Calculated properties

compound  space group  system  theory  result
NiCuSbAs  P3m1  -  DFT-PBE  volume 17.5 Å³/atom
CaPtCdSn intermetallic  Amm2, No. 38  +1.5% equibiaxial strain in (010)  DFT-PBEsol  volume 22.3 Å³/atom
In3Al2GaSb3As3  Cm, No. 8  -  DFT-PBEsol  density of states within about 0.4 eV of the Fermi level 0.092 states/eV per atom
molybdenum tungsten sulfide (Mo3WS8)  Imm2, No. 44  +1% uniaxial strain parallel to [100]  DFT (r2SCAN)  hole mass (harmonic mean over directions) 0.651 m_e